{"formula": "diamond-structure Si (Fd-3m) in which Zn replaces 0.781% of the atoms (N_Zn = 3.9×10²⁰ cm⁻³)", "case": "periodically doped with neutral impurities, r2SCAN cell parameters from before doping, excluding SOC", "xc": "LAK on r²SCAN geometries", "remark": "not checked against measurements; its carriers are neither clearly free nor bound; the valence band edge is ill-defined", "computed centre of gravity of the majority-spin impurity band in the band gap above the top of the valence band [eV]": 0.09, "computed lower edge of the spin-up (majority) impurity band in the bandgap relative to E_V [eV]": 0.00, "computed upper limit of the majority-spin band of impurity gap states above the valence-band maximum (VBM) [eV]": 0.22, "electron occupancy of the in-gap impurity band in the majority-spin channel [%]": 62, "proportion of the impurity-induced majority-spin gap states residing on zinc [%]": 12, "proportion of the impurity-induced majority-spin gap states on the zinc atom's nearest neighbours [%]": 22}